{"formula": "cubic HfFeSe", "sg": "F-43m, no. 216", "case": "+2.4% uniaxial strain along [111]", "xc": "PBE", "density of states at the Fermi level [states/eV per atom]": 0.097, "mean Fermi velocity [10⁵ m/s]": 2.155, "uniaxial stress, positive in tension [GPa]": 3.490}
{"formula": "trigonal CSi3", "sg": "P3m1, no. 156", "xc": "BLYP", "density of states at the Fermi level [states/eV per atom]": 0.115}
{"formula": "monoclinic AuSbS2", "sg": "C2/m, no. 12", "case": "at 0.5 GPa", "xc": "optB88-vdW", "density of states at the Fermi level [states/eV per atom]": 0.226, "mean Fermi velocity [10⁵ m/s]": 7.946}
{"formula": "SnGe", "sg": "C2/m", "case": "+1.5% biaxial strain in the (001) plane", "xc": "optB86b-vdW", "density of states at the Fermi level [states/eV per atom]": 0.535, "energy relative to the unstrained cell [meV/atom]": 3.606, "mean in-plane stress, positive in tension [GPa]": 1.599}
{"formula": "hexagonal Ti3Mo3SiGe2", "sg": "P-62m, no. 189", "case": "on the lattice of Ti3Co3SiGe2", "xc": "PBEsol", "density of states at the Fermi level [states/eV per atom]": 0.936}
{"formula": "Ni2Ag3Cu2Ga", "sg": "Pmmm", "case": "at 6 GPa", "xc": "WC", "density of states at the Fermi level [states/eV per atom]": 0.292}
{"formula": "cubic VN (vanadium mononitride)", "sg": "Fm-3m, no. 225", "case": "at 9 GPa", "xc": "WC", "density of states at the Fermi level [states/eV per atom]": 0.826, "mean Fermi velocity [10⁵ m/s]": 4.713}
{"formula": "Ni6CSn2", "sg": "P-62m", "xc": "PBE", "density of states at the Fermi level [states/eV per atom]": 0.338, "shear modulus (Hill average) [GPa]": 34.12, "Young's modulus (Hill average) [GPa]": 95.34, "elastic constant C11 [GPa]": 179.5, "elastic constant C12 [GPa]": 147.3, "elastic constant C13 [GPa]": 134.4}
{"formula": "Li2PdIn", "sg": "F-43m", "xc": "RPBE", "density of states at the Fermi level [states/eV per atom]": 0.392, "mean Fermi velocity [10⁵ m/s]": 8.617}
{"formula": "cubic Rb2MoCl6", "sg": "Fm-3m, no. 225", "xc": "LDA", "density of states at the Fermi level [states/eV per atom]": 0.587, "spin polarisation near the Fermi level [%]": 100, "largest spin moment on one atom [μB]": 1.573}
{"formula": "hexagonal SbVSe4", "sg": "P-6m2, no. 187", "xc": "LDA", "remark": "doubtful", "density of states at the Fermi level [states/eV per atom]": 0.580}
{"formula": "cubic RuSi2", "sg": "Fm-3m, no. 225", "xc": "PBEsol", "density of states at the Fermi level [states/eV per atom]": 0.864}
{"formula": "cubic YB6 (yttrium hexaboride)", "sg": "Pm-3m, no. 221", "xc": "PBEsol", "density of states at the Fermi level [states/eV per atom]": 0.118, "shear modulus (Hill average) [GPa]": 79.39, "Young's modulus (Hill average) [GPa]": 207.2, "elastic constant C11 [GPa]": 470.5, "elastic constant C12 [GPa]": 30.44, "elastic constant C44 [GPa]": 33.49, "observed": "Young's modulus = 383 GPa"}
{"formula": "FeIr3Sn4", "sg": "R3", "case": "+2.4% biaxial strain in the (0001) plane", "xc": "BLYP", "remark": "not the ground state", "density of states at the Fermi level [states/eV per atom]": 0.473, "spin polarisation near the Fermi level [%]": -52.20, "largest spin moment on one atom [μB]": 1.674}
{"formula": "trigonal Bi2SbS3", "sg": "P-3m1, no. 164", "case": "at 0.5 GPa", "xc": "WC", "remark": "doubtful", "density of states at the Fermi level [states/eV per atom]": 0.515}
{"formula": "rhombohedral ZnSiPBi", "sg": "R3m, no. 160", "case": "at 1 GPa", "xc": "PBEsol+D3(BJ)", "remark": "doubtful: the k-mesh, or the interpolation on it, may be too coarse", "density of states at the Fermi level [states/eV per atom]": 0.639, "mean Fermi velocity [10⁵ m/s]": 5.194}
{"formula": "monoclinic Pd2AuAg", "sg": "C2/m, no. 12", "xc": "r2SCAN+SOC", "density of states at the Fermi level [states/eV per atom]": 0.533, "mean Fermi velocity [10⁵ m/s]": 5.278}
{"formula": "α-Ta2C", "sg": "P-3m1", "case": "-2.4% biaxial strain in the (0001) plane", "xc": "PBE", "density of states at the Fermi level [states/eV per atom]": 0.241}
{"formula": "cubic Cs2HgBiF6", "sg": "Fm-3m, no. 225", "case": "at 2 GPa", "xc": "PBE", "density of states at the Fermi level [states/eV per atom]": 0.339}
{"formula": "trigonal HfReS2Se2", "sg": "P3m1, no. 156", "xc": "PBEsol", "density of states at the Fermi level [states/eV per atom]": 0.589}
{"formula": "hexagonal SnMoSe4", "sg": "P-6m2, no. 187", "case": "at 6 GPa", "xc": "PBE", "density of states at the Fermi level [states/eV per atom]": 0.333}
{"formula": "SmYO2F2", "sg": "R3m", "xc": "r2SCAN", "density of states at the Fermi level [states/eV per atom]": 1.649, "spin polarisation near the Fermi level [%]": 100, "largest spin moment on one atom [μB]": 4.918}
{"formula": "monoclinic Fe3Co2Ni2", "sg": "Cm, no. 8", "case": "+4.5% biaxial strain in the (010) plane", "xc": "PBE", "density of states at the Fermi level [states/eV per atom]": 1.177, "spin polarisation near the Fermi level [%]": -72.21, "largest spin moment on one atom [μB]": 2.701}
{"formula": "rhombohedral BePbAs2", "sg": "R3m, no. 160", "case": "on the lattice of BeSnAs2", "xc": "PBE+D3", "density of states at the Fermi level [states/eV per atom]": 0.100}
{"formula": "tetragonal TiCoCu2", "sg": "P4mm, no. 99", "xc": "LDA", "density of states at the Fermi level [states/eV per atom]": 0.471, "mean Fermi velocity [10⁵ m/s]": 3.409}
{"formula": "hexagonal MoN (molybdenum mononitride)", "sg": "P-6m2, no. 187", "case": "on the lattice of TaN", "xc": "r2SCAN+rVV10", "density of states at the Fermi level [states/eV per atom]": 0.575, "mean Fermi velocity [10⁵ m/s]": 6.060}
{"formula": "cubic VB (vanadium monoboride)", "sg": "Fm-3m, no. 225", "case": "-2.25% uniaxial strain along [110]", "xc": "PBEsol", "density of states at the Fermi level [states/eV per atom]": 0.265, "mean Fermi velocity [10⁵ m/s]": 4.380}
{"formula": "orthorhombic Al (aluminum)", "sg": "Cmcm, no. 63", "xc": "PBE", "density of states at the Fermi level [states/eV per atom]": 0.404, "mean Fermi velocity [10⁵ m/s]": 12.44, "energy relative to the fcc structure [meV/atom]": 84.18}
{"formula": "trigonal VSSe", "sg": "P-3m1, no. 164", "xc": "vdW-DF-cx", "density of states at the Fermi level [states/eV per atom]": 0.568, "spin polarisation near the Fermi level [%]": -10.83, "largest spin moment on one atom [μB]": 0.636}
{"formula": "trigonal Hf4Al2CO", "sg": "P-3m1, no. 164", "xc": "SCAN", "density of states at the Fermi level [states/eV per atom]": 0.411}
{"formula": "In2ScTiO6", "sg": "I4/m", "xc": "r2SCAN", "remark": "doubtful: a missing or small moment may come from starting with too little spin, or none", "density of states at the Fermi level [states/eV per atom]": 0.234}
{"formula": "trigonal Sn2GeC", "sg": "P3m1, no. 156", "xc": "LDA", "remark": "doubtful", "density of states at the Fermi level [states/eV per atom]": 0.176, "mean Fermi velocity [10⁵ m/s]": 4.419}